Crystal; Space group; Case; Functional; Lowest q = 0 optical phonon frequency ν_opt (minus sign if imaginary) [cm⁻¹]
Ca3SeC3; Cmmm; +1.5% uniaxial deformation along [010]; PBEsol+D4; 46.54
Ti3MoC2N2; P4mm; -; GGA-PBEsol; 157.4